First-principles data

crystal	space group	system	functional	remark	top optical phonon [cm-1]
In5Mg3Au4	P-43m, cubic	-	GGA-PBEsol	without LO-TO splitting	216
magnesium gallium selenide	R-3m, rhombohedral	cell parameters taken from MgAl2Se4	PET-OMat-S+D3(BJ) (machine-learned potential)	without LO-TO splitting	317
VBiO5	C2/c	on the lattice of VSbO5	r²SCAN	without LO-TO splitting	917
magnesium hexafluorotitanate	R-3, rhombohedral	-	revPBE0+SOC	without LO-TO splitting	668
Cu2PtIr	P4mm, tetragonal	-	GGA-PBEsol	without LO-TO splitting	245
Ga5Y3O4	C2, monoclinic	-	r²SCAN	without LO-TO splitting	640
B2PAs	Pmc21, orthorhombic	-	PBEsol+D3(BJ)	without LO-TO splitting	791
Na2K2SeTe	P4mm, tetragonal	-	PET-OMAD-S (machine-learned potential)	without LO-TO splitting	195
Zr4RhCu	Cmmm	on the lattice of Ti4RhCu	r²SCAN	without LO-TO splitting	317
Al3Ga2P4As	Imm2, orthorhombic	-	GFN1-xTB (tight binding)	without LO-TO splitting	410
Al2Ga3AsP4	Imm2, orthorhombic	-	r²SCAN	without LO-TO splitting	463
Mg2Cd2HgTe5	R3m	at 4.5 GPa	PET-MAD-S 1.6 (machine-learned potential)	without LO-TO splitting	314